Simulation summary

Compound, Space group, Functional, Remark, Result
Y6Au2N, P21/c, r2SCAN, -, electrons outside the atoms per formula unit 0.64
C8H9BF5NS, No. 2, r2SCAN+rVV10, -, "electrons per atom (filled shells, N 2p) 3.5; band centre from the valence band top (filled shells, N 2p) -6.42 eV; electrons per atom (filled shells, S 3p) 4.2; band centre from the valence band top (filled shells, S 3p) -1.77 eV; electrons per atom (filled shells, F 2p) 5.2; band centre from the valence band top (filled shells, F 2p) -6.47 eV"
Ga2InLa2, No. 12, r2SCAN, -, "electrons per atom (filled shells, In 5p) 1.9; band centre from the Fermi level (filled shells, In 5p) -2.88 eV; electrons per atom (filled shells, Ga 4s) 1.1; band centre from the Fermi level (filled shells, Ga 4s) -6.25 eV; electrons per atom (filled shells, Ga 4p) 2.1; band centre from the Fermi level (filled shells, Ga 4p) -2.12 eV"
SeTeZr, No. 156, r2SCAN+rVV10, -, permittivity at 633 nm (ε1) -2.8; permittivity at 633 nm (ε2) 12
Np2BrF6, C2/m, r2SCAN, -, volume 16.1 Å³ per atom
H3LiZn, No. 11, r2SCAN+rVV10, -, hole density of states mass 2.3 m_e; effective density of valence states at 300 K 8.8e+19 per cm³; distance to the next valence band 0.00 eV
Ca2ScOsO6, P21/c, r2SCAN shifted to the HSE06 gap, -, computed onset above band gap 0.61 eV; onset of direct absorption at 10 per μm 2.91 eV; direct absorption at 589 nm 0.00 per μm; efficiency of an ideal solar cell 0.5 μm thick by direct absorption 7.0 %
Sr6PtAu2, Pnnm, r2SCAN, -, resistivity times mean free path along worst axis 110 ×10⁻¹⁶ Ω m²
La3Sn7, No. 65, r2SCAN, -, states at the Fermi level per eV per atom of its element (La 5d) 0.40; states at the Fermi level per eV per atom of its element (La 4f) 0.11; states at the Fermi level per eV per atom of its element (Sn 5s) 0.049; states at the Fermi level per eV per atom of its element (Sn 5p) 0.35
Bi5NaO18Ta4, No. 8, r2SCAN, -, mean Bader basin volume (Na) 8.0 Å³; mean Bader basin volume (Bi) 18.4 Å³; mean Bader basin volume (Ta) 9.1 Å³; mean Bader basin volume (O) 13.4 Å³
BaBi2, No. 63, r2SCAN+rVV10, -, energy of formation -0.79 eV per atom
Al7Ru5Zr6, No. 193, r2SCAN, -, mean Bader charge (Zr) 1.38 e; mean Bader charge (Ru) -3.34 e; mean Bader charge (Al) 1.20 e
In4S8Sn, No. 160, r2SCAN, -, mean Bader basin volume (In) 16.3 Å³; mean Bader basin volume (Sn) 14.8 Å³; mean Bader basin volume (S) 28.7 Å³
Y4SiPS2, P2/m, r2SCAN, -, elastic constant (C46) 17.2 GPa
CrN3Ra2, No. 2, r2SCAN, -, field gradient Vzz (Cr) 4.67 ×10²¹ V/m²; field gradient's asymmetry (Cr) 0.91; quadrupole coupling size (Cr) 17.0 MHz; highest NQR line (Cr) 9.56 MHz
GeLa2S, No. 141, r2SCAN+rVV10, -, interband ε2 (0.5 eV) 29; interband ε2 (0.75 eV) 20; interband ε2 (1 eV) 16; interband ε2 (1.25 eV) 14; interband ε2 (1.5 eV) 12; interband ε2 (2 eV) 8.3
BaCdRb2Sb2, No. 26, r2SCAN+rVV10, -, volume 36.9 Å³ per atom
NiSi2Tb3, No. 62, r2SCAN, 4f levels left out, computed band gap 0.00 eV
NbSbTe4, No. 36, r2SCAN+rVV10, -, "band centre from the Fermi level (filled shells, Te 5s) -11.60 eV; electrons per atom (filled shells, Te 5p) 4.1; band centre from the Fermi level (filled shells, Te 5p) -3.29 eV"
CsKNi(CN)4, C2/c, r2SCAN, -, nearest neighbours (C–N) 1.16 Å; nearest neighbours (Ni–C) 1.83 Å; nearest neighbours (K–N) 2.80 Å; nearest neighbours (Cs–N) 3.30 Å
IrNdSi3, No. 107, r2SCAN, -, mean Bader basin volume (Nd) 18.5 Å³; mean Bader basin volume (Ir) 25.3 Å³; mean Bader basin volume (Si) 14.9 Å³
AlB6Ti2, No. 191, r2SCAN, -, mean Bader charge (Ti) 1.53 e; mean Bader charge (Al) 2.37 e; mean Bader charge (B) -0.90 e
CaF9Rb3V2, No. 164, r2SCAN+U, -, field gradient Vzz (Ca) -0.34 ×10²¹ V/m²; field gradient's asymmetry (Ca) 0.00; quadrupole coupling size (Ca) 0.337 MHz; highest NQR line (Ca) 0.072 MHz; field gradient Vzz (V) 0.041 ×10²¹ V/m²; field gradient's asymmetry (V) 0.00
tetragonal AlPt3, No. 127, r2SCAN, -, mean Bader charge (Pt) -0.74 e; mean Bader charge (Al) 2.22 e